When Zr₈Nb (space group I4/mmm) is calculated with PBEsol, the compression modulus is 98 GPa.